DD-PBE0 on r2SCAN geometries run on an extra Be atom in hydrogenated amorphous silicon nitride (SiN:H) with 20% H, charge 0, mean over cells' lowest sites (remark: not checked against measurements; the glass is a bond-switching model; the glass settled further in some cells; the guest binds to a flaw of the glass in some cells) finished: E_sol vs. isolated Be atom = -4.97 eV
r2SCAN run on amorphous mixed oxide of indium, gallium and zinc in the atomic proportions 10:1:1, In atom (bonded to 6 O; 3.50 Å from the defect) at an O vacancy (charge +2; the missing O was bonded to 4 In; nearest metals In at 2.2 Å, In at 2.4 Å, In at 2.7 Å, In at 2.8 Å and In at 3.5 Å) (remark: not checked against measurements; a learned potential made the glass; without the cell's charged background, about 0.2 eV higher per unit of positive charge; with the core hole its sign may differ) finished: In 1s binding energy shift without final-state effects, relative to the In average in the defect-free film = 0.08 eV, initial-state In 1s core-level binding energy shift relative to the same atom in the defect-free structure = 0.28 eV
r2SCAN+rVV10 run on otherwise adsorbate-free AlN(11-20), reaction C2H5* + H* → C2H6(g) (recombinative desorption) at two bonded surface atoms (Al-C2H5 and N-H), 1.07 nm² cell finished: TS bond length of the new C-H bond = 1.48 Å, TS bond length of the scissile Al-C bond = 2.11 Å, TS bond length of the scissile N-H bond = 1.33 Å, saddle-point imaginary-mode frequency (lower bound) = 1465 cm^-1
ωB97M-V//ωB97X-D3(BJ) run on gaseous AlMe2(hmds), name: (bis(trimethylsilyl)amido)dimethylaluminium (remark: not checked against measurements) finished: AIE = 7.92 eV
r2SCAN run on a-In-Zn-O (cation ratio In:Zn = 1:1), Zn atom (bonded to 4 O; 2.35 Å from the defect) at interstitial H (charge +1; as a hydroxyl; nearest metals Zn at 2.3 Å, Zn at 2.3 Å, Zn at 2.6 Å, Zn at 2.9 Å and In at 3.0 Å) (remark: such values missed their lab check; a learned potential made the glass) finished: C_Q(⁶⁷Zn) = 18.6 MHz, quadrupole asymmetry parameter η = 0.11
LAK on r2SCAN geometries run on 4H-SiC (P63mc) with Mn on 2.78% of the Si sites (1.3×10²¹ cm⁻³), periodic array of neutral dopants, site beside 4 C (quasi-cubic), at the undoped r2SCAN lattice, site symmetry 3m, no spin-orbit coupling (remark: not checked against measurements; another form is close in energy, and other methods may prefer it) finished: energy shift of the top of the valence band on doping, with the cores of the host atoms lined up = -0.106 eV, Bloch character retained by the valence band edge = 84 %, percentage contribution of manganese to the valence band maximum (VBM) = 1.7 %, spin splitting at the top of the valence band (E_minority − E_majority) = 0.035 eV
LAK on r2SCAN geometries run on a-In-Zn-O (cation ratio In:Zn = 1:5), H that isn't a hydroxyl's at an O vacancy holding one H (charge 0; with one electron trapped on metals) (remark: not checked against measurements; a learned potential made the glass; such forms are almost never the stable ones; most sites may ionize in a larger cell; some sites aren't minima in HSE06; some sites have a separate and much higher structure than the next lower charge's) finished: mean value of the isotropic ¹H hyperfine parameter over 9 sites = 59 MHz, minimum isotropic ¹H hyperfine coupling constant over 9 sites = 2.0 MHz, ¹H isotropic hyperfine parameter (upper end of the range over 9 sites) = 121 MHz, site-to-site variation in the isotropic ¹H hyperfine coupling (1σ, 9 sites) = 40 MHz
HSE06 ΔSCF on r2SCAN geometries run on a-Ga-Zn-O (cation ratio Ga:Zn = 2:1), hydroxyl's O at interstitial H (charge -1; with two electrons trapped on metals) (remark: a learned potential made the glass; some sites may ionize in a larger cell; some sites aren't minima in HSE06; most sites include a lasting rearrangement of the glass) finished: 1σ spread of the O 1s core-level binding-energy shift over 34 sites = 0.53 eV
r2SCAN+rVV10//rev-vdW-DF2 run on the reaction CH3C(CH2)N* → CH2C(CH2)N* + H* on Al/Cu-terminated η2-CuAl(001) (axes b < c < a) (remark: not checked against measurements) finished: reaction energy for separately adsorbed reactants and products = 0.16 eV
r2SCAN+rVV10 run on amorphous Si42C10O64 cell representing H-free SiOC with 9 at.% C, reaction Si-O + H2S → Si-SH + H-O of one molecule with one Si-O bond, at one 1.66 Å bond picked as typical, with the attacked Si bonded to 3 O and 1 C, and the leaving O to 2 Si at an angle of 129° to the bond (remark: this method missed its lab check on reaction energies; the glass is a bond-switching model; other bonds change too) finished: ΔE_rxn (vs. free molecule + empty glass, negative = favourable) = 1.84 eV
r2SCAN on HSE06 geometries run on monoclinic Ga2O3, N(O)–S(O) complex, charge 0, spin 1/2, on the O site with 3 Ga at a mean 1.91 Å and the O site with 3 Ga at a mean 1.87 Å, about C1 symmetry, nucleus: N with 3 Ga at 1.86 to 1.94 Å, part of the defect and with the most spin (remark: this charge is never the stable one) finished: ¹⁴N quadrupole coupling constant e²qQ/h = 3.91 MHz, net unpaired spin inside the atomic Voronoi polyhedron = 0.849 electrons
optB88-vdW on rev-vdW-DF2 geometries run on pristine RuAl(110), ordered monolayer of the carboxylic acid C13H23F3O2 (R-COOH → RCOO* + ½ H2, R = 12,12,12-trifluorododecyl), 3.99 molecules per nm², 1 per cell (remark: not checked against measurements; r2SCAN+rVV10's magnetism here may be an artefact; noisy by about 0.05 eV) finished: substrate work function before coating = 4.92 eV